- Ag4Zn2SnSiO8 in P1, -2.4% biaxial strain in the (100) plane: r²SCAN total energy per atom referenced to zero strain 6.009 meV per atom, ⟨σ$_{∥}$⟩ (tension positive) -2.602 GPa
- Hg2 Mg1 Te6 Zn3 in Pmm2, pressurized to 3 GPa: HSE06 effective mass of electrons 0.11 m_0
- Nb8 Pd1 in Fmmm: HISS electronic DOS in a window of about ±0.2 eV centered on the Fermi energy 0.767 states/eV per atom
- Ag1 Co1 Cu1 Ni1 in Pmm2, uniaxial strain ∥ [001]: +0.5%: HSE06 electronic DOS in a window of about ±0.2 eV centered on the Fermi energy 0.308 states/eV per atom, near-E$_{F}$ spin polarization -33.87 %, maximum local spin moment 2.185 μ_B